Calculated properties

Crystal, Symmetry, System, Method, Remark, Calculated HOMO-LUMO gap [eV]
Mo3VS6Se2, P-6m2, "molybdenum-site tantalum (site 2 of 2), 1 in 9", r2SCAN+rVV10, "doubtful: the moment doesn't fit the electron count, so bands are partly filled on this k-mesh", 0.000